bare InP(110) surface, surface P atom (bonded to 3 In, and to Hf of the adsorbate; 0.1 Å below the adsorbate-free surface's top heavy atom) beside intact adsorbed Hf(NMe2)4, coverage 0.68 per nm² by r²SCAN ΔSCF on r²SCAN+rVV10 geometries (remark: its lab check passed, but had no case like this) -> core-level P 2p3/2 binding energy (from the vacuum level of the adsorbate-free surface, calibrated to one measured line) 132.92 eV, core-level P 2p3/2 binding-energy shift (relative to the substrate's own line) -0.40 eV, initial-state part of the P 2p3/2 shift (relative to the substrate's own line) -0.59 eV, final-state (screening) part of the P 2p3/2 shift (relative to the substrate's own line) 0.19 eV
uncovered (111) face of copper, P atom (bonded to 4 O) of intact adsorbed PO(OMe)3, coverage 1.14 per nm² by PBEsol ΔSCF on r²SCAN+rVV10 geometries (remark: its lab check passed, but had no case like this; the hole is probably overscreened in this small cell) -> core-level P 2p3/2 binding energy (from the Fermi level, calibrated to one measured line) 134.40 eV
(2×1)-reconstructed Si(100) surface with one Si–OH and one Si–H per dimer, all Si–OH on the same side of the row, P atom (in Cl2P; bonded to 2 Cl, and to Si of the surface) of reacted PCl3 (split into Cl2P (on Si) and Cl (on Si)), coverage 0.85 per nm² by PBEsol ΔSCF on r²SCAN+rVV10 geometries (remark: its lab check passed, but had no case like this; the surface is metastable, as it has a lower form; other products may be lower; less sure, as electrons probably drifted into a level that the hole pulls down) -> core-level P 2p3/2 binding energy (from the vacuum level of the adsorbate-free surface, calibrated to one measured line) 135.96 eV